Calculated properties

Formula; Symmetry; Method; Remark; Energy of mixing ΔE_mix (reference states: CuAlS2 and AgAlS2, both in space group P-4m2) [meV per atom]
Cu2AgAl3S6; C2; HSE06; doubtful: it includes the strain energy of another functional's geometry; 11.80